Simulation summary

DFT (LDA) gives Cd5STeSe3 (Pm) (remark: doubtful: it includes the strain energy of another functional's geometry) an enthalpy of mixing ΔH_mix from the Cm end members Cd5STe4 and Cd5SSe4 of 6.406 meV/atom.